Simulation summary

- Nb₃V₈Pt [No. 160]: r2SCAN meta-GGA ⟨V_Bader⟩(Nb) 16.5 Å3, ⟨V_Bader⟩(V) 13.0 Å3, ⟨V_Bader⟩(Pt) 23.5 Å3
- Cs₂Sn₂Se₅ [No. 15]: r²SCAN+rVV10 ⟨V_Bader⟩(Cs) 37.0 Å3, ⟨V_Bader⟩(Sn) 19.6 Å3, ⟨V_Bader⟩(Se) 37.1 Å3
- Na₃VSe₄ [No. 215]: r²SCAN+rVV10 ⟨V_Bader⟩(Na) 11.1 Å3, ⟨V_Bader⟩(V) 10.9 Å3, ⟨V_Bader⟩(Se) 47.1 Å3
- C₁₃H₁₀BrN₅O₈ [No. 1]: r²SCAN+rVV10 ⟨V_Bader⟩(C) 9.0 Å3, ⟨V_Bader⟩(H) 5.2 Å3, ⟨V_Bader⟩(O) 16.2 Å3, ⟨V_Bader⟩(N) 9.1 Å3, ⟨V_Bader⟩(Br) 33.5 Å3